DFT results

crystal, symmetry, system, functional, remark, result
CuGaCOCl4, No. 2, hole-type charge carriers, HSE06 with spin–orbit coupling, "The holes are so heavy that they may hop rather than move in bands, which the calculation assumes", 600 K Seebeck coefficient when doped to 1e+18 carriers per cubic centimeter 800 μV K⁻¹; 600 K Seebeck coefficient when doped to 1e+19 carriers per cubic centimeter 602 μV K⁻¹; 600 K Seebeck coefficient when doped to 1e+20 carriers per cubic centimeter 403 μV K⁻¹; 600 K Seebeck coefficient when doped to 1e+21 carriers per cubic centimeter 203 μV K⁻¹
NbO2, P21/c, at 600 K, DFT-r2SCAN, -, 3rd-order/2nd-order force ratio in percent for thermal displacements with classical statistics 23; % of heat-carrying phonon scattering from 4ph processes 7; tunnelling contribution as a percentage of thermal conductivity 15